| Crystal | Space group | Theory | Remark | ΔHf [eV/atom] |
|---|---|---|---|---|
| In3GaAl2N4P2 | C2 | mBEEF | doubtful: it includes the strain energy of another functional's geometry | -0.33 |
| NbPtNi4 | F-43m | LDA | doubtful: it includes the strain energy of another functional's geometry | -0.39 |